When As_N in β-Si3N4 (charge +1, spin 1/2, on the N site with 3 Si at a mean 1.73 Å, about C3h symmetry, nucleus: Si with 4 N at 1.72 to 1.74 Å, 4.39 Å from the atom with the most spin, mean of 6 alike) is calculated with HSE06 hybrid DFT (remark: this charge is never the stable one; the isotropic part lacks core polarization), the isotropic ²⁹Si hyperfine coupling a is -1.13 MHz and the axial ²⁹Si hyperfine coupling b (A∥ = a + 2b) is -0.27 MHz.
When C on Si's site next to interstitial H in diamond cubic Si (Fd-3m) (charge 0, spin 1/2, about C3v symmetry, nucleus: Si with 4 Si at 2.31 to 2.35 Å, 2.31 Å from the atom with the most spin, mean of 3 alike) is calculated with DD-PBE0 on HSE06 geometries (remark: the isotropic part lacks core polarization), the isotropic ²⁹Si hyperfine coupling a is 11.9 MHz and the axial ²⁹Si hyperfine coupling b (A∥ = a + 2b) is 0.93 MHz.
When a V_C-O_C pair in 4H-SiC (4H polytype, charge +1, spin 1/2, on the hexagonal site of C and the quasi-cubic site of C, about Cs symmetry, nucleus: Si with 2 C at 2.02 to 2.03 Å and 3 Si at 2.35 to 2.63 Å, 2.62 Å from the atom with the most spin) is calculated with DD-PBE0 on HSE06 geometries (remark: the isotropic part lacks core polarization), the isotropic ²⁹Si hyperfine coupling a is 79.2 MHz and the axial ²⁹Si hyperfine coupling b (A∥ = a + 2b) is -7.92 MHz.
We ran PBEsol on HSE06 geometries on F on O's site next to interstitial H in α-quartz SiO2 (P3221) (charge -1, spin 1/2, about C1 symmetry, nucleus: Si with 3 O at 1.64 to 1.66 Å, 1 H at 1.82 Å and 1 Si at 2.58 Å, with the most spin) (remark: this charge is never the stable one; the isotropic part lacks core polarization) and found that its isotropic ²⁹Si hyperfine coupling a is -747 MHz and its axial ²⁹Si hyperfine coupling b (A∥ = a + 2b) is -34.0 MHz.